First-principles data

Compound  Symmetry  System  Functional  Remark  Result
La,F-codoped polar orthorhombic Hf₀.₅Zr₀.₅O₂ (Pca2₁) with La on 6.25% of cation sites and F on 3.12% of anion sites  -  zero stress, one Hf₁₅Zr₁₅La₂O₆₂F₂ special quasirandom structure (SQS)  hybrid DFT (HSE06)  not checked against measurements  calculated band gap (counting any defect levels) 5.72 eV
gaseous Rh4F20  -  from the crystal with space group P21/c, 2 formula units per primitive cell  rev-vdW-DF2  a free molecule has an imaginary mode; a free molecule's electronic state is unsure  dipole moment 0.00 D; lowest harmonic wavenumber 19 cm-1; mean Rh-F bond length 1.901 Å
amorphous In-Ga oxide (In:Ga = 1:5)  -  O atom (bonded to 3 Ga; 3.67 Å from the defect) at an O vacancy holding one H (charge -1; as H on metal; the missing O was bonded to 3 Ga; nearest metals Ga at 1.8 Å, Ga at 1.9 Å, Ga at 2.2 Å, Ga at 3.3 Å and Ga at 3.9 Å)  HSE06 on r2SCAN geometries  such values missed their lab check; a learned potential made the glass; metals trap two of the electrons, and in HSE06 such forms are almost never as stable as charge +1  quadrupole coupling C_Q of ¹⁷O 5.10 MHz
amorphous In-Ga mixed oxide with a molar In-to-Ga ratio of 3:1  -  O atom (of a hydroxyl; neighbours Ga at 1.91 Å (which has 5 O), Ga at 1.95 Å (5 O); H at 0.978 Å; 0.98 Å from the defect) at interstitial H (charge +1; as a hydroxyl; nearest metals Ga at 2.4 Å, In at 2.5 Å, Ga at 2.5 Å, In at 2.6 Å and In at 3.3 Å)  HSE06 ΔSCF on r2SCAN geometries  a learned potential made the glass; without the cell's charged background, about 0.2 eV higher per unit of positive charge  core-level O 1s binding-energy shift (relative to its element's mean in the defect-free film) 1.51 eV
an isolated pair of neutral Zr and Os atoms  -  lowest electronic state found, relative to the separate atoms  scalar-relativistic r2SCAN  not checked against measurements; r2SCAN's free Zr atom has a configuration that isn't the lowest in CCSD(T); lacks spin-orbit coupling, which matters here  interaction energy (1.1 Å apart) 132.3 eV; interaction energy (1.2 Å apart) 77.95 eV; interaction energy (1.3 Å apart) 44.39 eV; interaction energy (1.4 Å apart) 23.55 eV; interaction energy (1.5 Å apart) 10.71 eV; interaction energy (1.6 Å apart) 2.963 eV
the Al vacancy on Al/Zr-terminated L12 Zr3Al(100)  -  top atoms shifted to the lowest form found in the cut's own cell  DFT (r2SCAN)  this method missed its lab check on pure metals' adatoms; uses lower magnetic states in which it wasn't relaxed  migration barrier 1.77 eV; activation energy of diffusion, formation plus migration (stoichiometric crystal at 300 °C) 2.79 eV
amorphous InGaZnO4 of low density (5.53 g/cm³)  -  96 O atoms, defect-free, quenched sample 2  HSE06 on r2SCAN geometries  such values missed their lab check; a learned potential made the glass  mean size of the quadrupole coupling C_Q of ¹⁷O (over all) 3.88 MHz; mean size of the quadrupole coupling C_Q of ¹⁷O (over the 49 bonded to 3 metals) 4.82 MHz; mean size of the quadrupole coupling C_Q of ¹⁷O (over the 47 bonded to 4 metals) 2.90 MHz
β-Si3N4  P63/m  H on N's site, 2c (on the threefold axis) N site, neutral, H relaxed off the site, 1e20 defects/cm³  r2SCAN + T-matrix and Boltzmann transport  this method missed its lab check; this method makes the pure crystal's conductivity far too high; rough, as an atom is too loosely held to be harmonic  lattice thermal conductivity at 300 K (perpendicular to c) 55.2 W/(m K); lattice thermal conductivity at 300 K (along c) 117 W/(m K)
solution equilibrium [Bi(H₂O)₈]^3+ + C₂H₂N₃^- <=> [Bi(C₂H₃N₃)(OH)(H₂O)₄]^2+ + 3 H₂O with water as the solvent  -  ligand, in any protonation state: 1,2,4-triazole  PBE0-D3(BJ)/SMD//B3LYP-D4 with no outer waters  the same calculation in ωB97M-V/SMD missed its lab check; the method's mean absolute error on like measurements is 8.8 log units  log10 of the binding constant at 25 °C 17.3
amorphous Ga-Zn mixed oxide with a molar Ga-to-Zn ratio of 1:2  -  Zn atom (bonded to 4 O; 3.34 Å from the defect) at an O vacancy holding one H (charge -1; as H on metal; the missing O was bonded to 2 Ga and 1 Zn; nearest metals Zn at 1.6 Å, Ga at 1.8 Å, Zn at 3.0 Å, Ga at 3.2 Å and Zn at 3.3 Å)  HSE06 on r2SCAN geometries  such values missed their lab check; a learned potential made the glass; metals trap two of the electrons, and in HSE06 such forms are almost never as stable as charge +1  quadrupole coupling C_Q of ⁶⁷Zn -19.0 MHz
PtCl₂ + CO dissociation channel of the isolated PtCl₂(CO) molecule  -  -  B2GP-PLYP-D3(BJ)//ωB97X-D3(BJ)  not checked against measurements  bond dissociation energy at 0 K 1.82 eV
N₂H₄ adsorbed on Ir(111) with a precoverage of 3.9 NH nm⁻²  -  simulation cell of 1.03 nm² in the surface plane  rev-vdW-DF2  this method missed its lab check on clean surfaces; the layer has a lower arrangement that the search missed; the search may have missed a lower arrangement of the layer  adsorption energy (negative if bound) -1.24 eV; change in adsorption energy from the clean surface (positive if weaker) 0.49 eV
bare W(110) versus amorphous Si₃N₄ with 4.3 NH₂ and 4.3 NH per nm²  -  initial uptake of Mo(CO)6 after the inhibitor 2,2,6,6-tetramethyl-3,5-heptanedione (enol) (100 Pa; a full layer wherever it stays), precursor pressure of 10 Pa  transition-state theory on r2SCAN+rVV10 (no better than guessing on published processes)  this method missed its lab check on sticking probabilities; first steps on ideal surfaces, not a film's selectivity; one patch of a glass that a learned potential made; the slab has a lower form; this approach missed its lab check on selectivity; uptake on W(110) is rough  log10 of the uptake rate on W(110) over that on Si3N4 (150 °C) -1.0; log10 of the uptake rate on W(110) over that on Si3N4 (250 °C) -1.2; log10 of the uptake rate on W(110) over that on Si3N4 (350 °C) -1.3
hydroxylated α-Al2O3(0001), with 15.3 bridging OH per nm²  -  band of the bend of OH bonded to two Al (the highest in wavenumber of 3 such; 3 modes per cell) at the reacting site before the step O-H* + SiMe3(NMe2) → O-SiMe3* + HNMe2, 1.4 nm² cell  DFT (PBEsol)  not checked against measurements  infrared intensity (per cell, field normal to the surface) 26 km/mol
the reaction HCO* → CH* + O* on Ru/Si-terminated CsCl-type RuSi(110)  -  -  optB88-vdW//rev-vdW-DF2  not checked against measurements  reaction energy (each species adsorbed separately) -0.42 eV
fluorinated m-HfO₂(1̄11) with 18.3 F/nm²  -  reaction Hf(acac)* + F* + Sn(acac)2(g) → Hf(acac)2* + SnF(acac)(g) at a top Hf atom (originally bonded to already come out onto the surface, 6.3 Å from its site, and has 6 F), on a reconstructed surface, cell area 1.31 nm²  RPBE//r2SCAN+rVV10  not checked against measurements; the surface has many rebuilt forms, and lower ones may exist; the surface is metastable, as it has a lower form  reaction energy of the ligand's uptake -0.30 eV